Simulation summary

Zn11PdTe8Se4 (P1); r2SCAN+rVV10; calculated energy band gap: 0.00 eV
PbBiTe4 (P-3m1); r2SCAN+rVV10 (remark: without spin-orbit coupling); calculated energy band gap: 0.64 eV
AsNiSc2 (Pmc2_1); r2SCAN; calculated energy band gap: 0.00 eV
Ca2Rh2In (Immm); r2SCAN; calculated energy band gap: 0.00 eV
Al7N6O2Rb (I-4m2); HSE06; calculated energy band gap: 4.83 eV
F21H16In2KMgN4Zn6 (P1); HSE06; calculated energy band gap: 4.56 eV
Al2GaInO6 (C2/c); r2SCAN; calculated energy band gap: 2.46 eV
PbTe23S11O80(SO4) (P1); HSE06; calculated energy band gap: 2.58 eV
Cl10Cr2F2KTl3V2 (P1); HSE06; calculated energy band gap: 3.38 eV
Bi2Br2CuLaO4 (C222); HSE06; calculated energy band gap: 2.21 eV
Bi2Hf31Ti11O88 (P1); HSE06; calculated energy band gap: 2.10 eV
CrO6Zn3 (P-42_1m); r2SCAN+rVV10; calculated energy band gap: 2.13 eV
MoN4Zn3 (Pnma); HSE06; calculated energy band gap: 3.00 eV
CdIn3SbTe4 (Pa-3); HSE06; calculated energy band gap: 1.19 eV
half-Heusler HfNiPb; r2SCAN; calculated energy band gap: 0.35 eV
ordered Mg0.5Cd0.5Te (P-4m2); HSE06; calculated energy band gap: 1.97 eV